Calculated properties

Crystal  Space group  System  Method  net magnetization [μB/atom]
Ir₃Zr  -  (111)-oriented film, about 9 Å thick, with Ru for the outermost Ir  GGA-PBE  0.0
Al₈Co₄Ni₂PtRh  I4/mmm, tetragonal  -  LAK  0.2